Within r²SCAN ΔSCF on r²SCAN+rVV10 geometries, a Sb atom (in C6H19N3Sb; bonded to 3 N, and to O of the surface) of reacted Sb(NMe2)3 (turned into C6H19N3Sb (with H from the slab, on O)) on α-cristobalite SiO2(101) with 4.9 single silanols per nm² (coverage 0.61 per nm²) (remark: not checked against measurements; other products may be lower) is found to have an initial-state part of the Sb 3d5/2 shift (relative to Sb bonded to 3 N in gaseous Sb(NMe2)3) of 1.21 eV.